DFT results

LaYPd6 (P4/mmm), neutral antisite Y on the Pd sublattice (Y_Pd) (next to 8 Pd and 4 Y), simulation box of 32 atoms by DFT-PBEsol -> DOS near EF (about ±0.4 eV) 0.230 states/eV per atom
Ti2V2GeSi (P4mm), Mo substitutional on vanadium (Mo_V), substitution level 1/8 by DFT-r2SCAN -> DOS near EF (about ±0.4 eV) 0.535 states/eV per atom
Mn5Si3-type Zr5Si3 (P6_3/mcm) by optB86b-vdW -> DOS near EF (about ±0.4 eV) 0.543 states/eV per atom
Nb2CN (Cmc2_1) by DFT (LDA) -> DOS near EF (about ±0.4 eV) 0.532 states/eV per atom
Mn8CoNi3Al4 (P-43m) by DFT-r2SCAN -> DOS near EF (about ±0.4 eV) 0.857 states/eV per atom, spin polarization near EF -55.46 %, largest on-site spin moment 3.519 Bohr magnetons
ZrSc2Sn (P4/mmm) by DFT-HSE06 -> DOS near EF (about ±0.4 eV) 0.999 states/eV per atom
TiVMo2N4 (P3m1), Mn substitutional on vanadium (Mn_V), substitution level 1/4 by DFT-HSE06 (remark: doubtful: the cells may differ in a second way, such as a distortion that only some of them made, so their differences needn't come from the stated change) -> DOS near EF (about ±0.4 eV) 0.302 states/eV per atom
NbWS3Se, neutral antisite S on the Se sublattice (S_Se) in a sheet, simulation box of 36 atoms by HISS -> DOS near EF (about ±0.4 eV) 0.265 states/eV per atom
ScPdSi (Pnma), Ge substitutional on Si (Ge_Si), substitution level 1/8 by DFT-HSE06 -> DOS near EF (about ±0.4 eV) 0.342 states/eV per atom
Mg3LaAl8 (P3m1), Ge substituting for Al (site 1 of 4), 12.5% Ge by optB88-vdW -> DOS near EF (about ±0.4 eV) 0.450 states/eV per atom
ScCoNiGe2 (I-4m2), neutral interstitial C atom (C_i), simulation box of 25 atoms by DFT-HSE06 -> DOS near EF (about ±0.4 eV) 0.253 states/eV per atom, spin polarization near EF 2.11 %, net magnetic moment of the simulation cell (spin only) 7.996 Bohr magnetons, largest on-site spin moment 1.613 Bohr magnetons
D019 WCo3 (P63/mmc), Hf substituting for W, 1 in 6 by SOGGA11 -> DOS near EF (about ±0.4 eV) 0.920 states/eV per atom